First-principles data

r2SCAN+rVV10, an upper bound gives CaCl2 (space group Pbcn) a polar well depth of 0.0 meV/atom and an energy barrier for polarization reversal of 0.0 meV/atom.

r2SCAN+rVV10 gives AcTeSe (space group P4/nmm) a minimum plasma frequency over polarization directions of 0.79 eV, a solar absorption efficiency of a flat surface of 47 %, a −ε<sub>1</sub>/ε<sub>2</sub> at 1064 nm of 6.57, a R at 1064 nm of 71 %, a T<sub>vis</sub> (daylight, 10 nm thick film) of 90 % and an absolute reflectance anisotropy between polarizations at 1064 nm of 72 points.

G0W0 from r2SCAN gives NaAsP2Se3S3 (space group R3) (start: r²SCAN) a lowest direct r2SCAN+G0W0 bandgap of 2.98 eV and an offset of the smallest direct gap above the band gap in G0W0 starting from r2SCAN of 0.48 eV.

r2SCAN+rVV10 predicts that CuSbBr (space group #166) has a crystallographic density D<sub>x</sub> of 5.57 g/cc, an energy relative to the most stable decomposition products of 69 meV/atom and a cohesive energy of the solid of 3.03 eV atom⁻¹.

r2SCAN, of the electrons alone, at long wavelengths predicts that alpha-PbF<sub>2</sub> (space group #62) has an index of refraction of 1.854 and a birefringence of 0.035. When PbF2 (Pnma) is measured, the refractive index is 1.847 (at 589 nm, 9-coordinate polymorph).

r2SCAN, of the electrons alone, at long wavelengths predicts that Na<sub>5</sub>AgGe<sub>2</sub>S<sub>7</sub> (space group #15) has an index of refraction of 2.073 and a birefringence of 0.048.

r2SCAN with independent particles and HSE06's gap predicts that Zn(HCO<sub>2</sub>)(OH) (space group #9) (gap: HSE06, wavelength: 589, thickness: 500) has a high-frequency dielectric constant ε<sub>∞</sub> in the independent-particle approximation of 2.60.

DFT-r2SCAN gives the cadmium zinc telluride CdZnTe<sub>2</sub> (space group #160) an electronic contribution to the dielectric constant of 7.74.

r2SCAN+rVV10 gives the cesium nickel sulfide Cs<sub>2</sub>Ni<sub>3</sub>S<sub>4</sub> (space group #69) a total magnetic moment per atom of 0.00 μB/atom.

DFT-r2SCAN predicts that the lithium calcium nitride Li<sub>4</sub>CaN<sub>2</sub> (space group #141) has a crystallographic density D<sub>x</sub> of 1.78 g/cc, an energy relative to the most stable decomposition products of 0 meV/atom and a cohesive energy of the solid of 3.15 eV atom⁻¹.

DFT-HSE06 predicts that double perovskite Ba2YSbO6 (space group Fm-3m) has a calculated lowest direct bandgap of 5.84 eV.

r2SCAN+U gives the lithium nickel uranium oxide Li<sub>2</sub>NiUO<sub>4</sub> (space group #44) an E<sub>f</sub> of -2.37 eV atom⁻¹.

DFT-r2SCAN predicts that Gd2S3-type Sc2O3 (space group Pnma) has a largest principal value of the r2SCAN BTE lattice thermal conductivity tensor at 300 K of 6.36 W/(m·K), a cutoff MFP giving half of the total lattice thermal conductivity at 300 K by the BTE with the r2SCAN meta-GGA of 3.1 nm, an isotopically pure average lattice thermal conductivity at 300 K (r2SCAN, BTE) of 4.09 W/(m·K) and a 4-phonon to total scattering rate ratio for heat-carrying modes (phonon BTE, r2SCAN, 300 K) of 17 %.

DFT-r2SCAN gives Mg<sub>2</sub>B<sub>24</sub>C (space group #118) an atomic volume of 7.5 Å^3/atom.

r2SCAN+rVV10 predicts that Cd<sub>5</sub>Te<sub>4</sub>Cl<sub>2</sub> (space group #5) has a m<sub>e</sub>* of 0.13 m0.

DFT-r2SCAN predicts that the strontium titanium niobium oxide Sr<sub>2</sub>TiNbO<sub>6</sub> (space group #87) has a calculated band gap of 0.00 eV.

DFT-HSE06 predicts that the manganese chromium selenide MnCr<sub>2</sub>Se<sub>4</sub> (space group #12) has a calculated lowest direct bandgap of 1.32 eV.

r2SCAN+rVV10 gives CsLiTeO3 (space group R3m) an E<sub>f</sub> of -1.68 eV atom⁻¹.

DFT-r2SCAN predicts that LaYSi<sub>2</sub>H<sub>2</sub> (space group #38) has an atomic volume of 16.6 Å^3/atom.

r2SCAN+rVV10 predicts that BaBrCl (space group #216) has an atomic volume of 35.0 Å^3/atom.

DFT-r2SCAN gives CuInCl2 (space group I-4m2) a crystallographic density D<sub>x</sub> of 4.41 g/cc, an energy relative to the most stable decomposition products of 193 meV/atom and a cohesive energy of the solid of 2.98 eV atom⁻¹.

DFT-r2SCAN gives Mg<sub>3</sub>B<sub>5</sub>C (space group #189) a calculated band gap of 0.00 eV.

DFT-HSE06 gives TlAl3(BO3)4 (space group R32) a calculated band gap of 3.23 eV.

r2SCAN+U gives MnF4 (space group P43212) a calculated lowest direct bandgap of 2.52 eV.